First-principles data

Q: What does DFT (PBEsol) give for BaAgAuF6 (C2, No. 5)?
A: The volume is 17.1 Å³ per atom.

Task: estimate the HSE03 result for Si7C (Pmm2, No. 25) (-0.8% axial strain in the [100] direction).
Answer: volume 17.1 Å³ per atom